{"formula": "trigonal Hf2TiSe4Te2", "sg": "P3m1", "xc": "r²SCAN+D3(BJ)", "remark": "doubtful", "near-Fermi-level density of states (DOS, window half-width ≈ 0.2 eV) [states/eV per atom]": 0.158}
{"formula": "trigonal Sn3SiC2", "sg": "P3m1", "case": "-1.2% (0001) biaxial strain", "xc": "r²SCAN+rVV10", "near-Fermi-level density of states (DOS, window half-width ≈ 0.2 eV) [states/eV per atom]": 0.248, "strain energy Es [meV per atom]": 4.344, "average in-plane stress (tensile positive) [GPa]": -3.196}
{"formula": "trigonal HfTe2", "sg": "P-3m1", "xc": "optB88-vdW", "near-Fermi-level density of states (DOS, window half-width ≈ 0.2 eV) [states/eV per atom]": 0.161, "average Fermi velocity [10⁵ m/s]": 3.602}
{"formula": "PbGe9", "sg": "R3m", "xc": "WC", "near-Fermi-level density of states (DOS, window half-width ≈ 0.2 eV) [states/eV per atom]": 0.089}
{"formula": "tetragonal Ta3W3N4", "sg": "P4mm", "case": "uniaxial strain ∥ [110]: +0.5%", "xc": "PBEsol", "near-Fermi-level density of states (DOS, window half-width ≈ 0.2 eV) [states/eV per atom]": 0.298, "strain energy Es [meV per atom]": 0.583, "σ (uniaxial, tension positive) [GPa]": 3.281}
{"formula": "GeTa4C4Sn", "sg": "P3m1", "xc": "MS2", "near-Fermi-level density of states (DOS, window half-width ≈ 0.2 eV) [states/eV per atom]": 0.280}
{"formula": "Ti2WMoSi4", "sg": "Pm", "case": "+1% biaxial strain in the (001) plane", "xc": "LDA", "near-Fermi-level density of states (DOS, window half-width ≈ 0.2 eV) [states/eV per atom]": 0.491, "strain energy Es [meV per atom]": 2.876, "average in-plane stress (tensile positive) [GPa]": 3.369}
{"formula": "Co3RhAl4", "sg": "Im-3m", "case": "-2.25% biaxial strain in the (110) plane", "xc": "PBE", "near-Fermi-level density of states (DOS, window half-width ≈ 0.2 eV) [states/eV per atom]": 0.393, "average in-plane stress (tensile positive) [GPa]": -9.807}
{"formula": "monoclinic HfZrTi2Si4", "sg": "Pm", "case": "+0.5% (001) biaxial strain", "xc": "PBE", "near-Fermi-level density of states (DOS, window half-width ≈ 0.2 eV) [states/eV per atom]": 0.294, "strain energy Es [meV per atom]": 0.625, "average in-plane stress (tensile positive) [GPa]": 1.303}
{"formula": "monoclinic TiMoH", "sg": "Cm", "case": "-2.4% (100) biaxial strain", "xc": "PBE+D2", "near-Fermi-level density of states (DOS, window half-width ≈ 0.2 eV) [states/eV per atom]": 0.729, "average Fermi velocity [10⁵ m/s]": 3.482}
{"formula": "tetragonal Cd4SeTe3", "sg": "P4/mmm", "xc": "PBE", "near-Fermi-level density of states (DOS, window half-width ≈ 0.2 eV) [states/eV per atom]": 0.384, "arithmetic mean of the Voigt and Reuss shear moduli [GPa]": 22.53, "polycrystalline Young's modulus (Hill) [GPa]": 58.67, "C11 [GPa]": 78.22, "C12 [GPa]": 40.78, "C13 [GPa]": 30.37}
{"formula": "TiSnSe4", "case": "2D form, biaxial strain ε∥ = +3.2%", "xc": "PBE", "remark": "doubtful", "near-Fermi-level density of states (DOS, window half-width ≈ 0.2 eV) [states/eV per atom]": 0.233}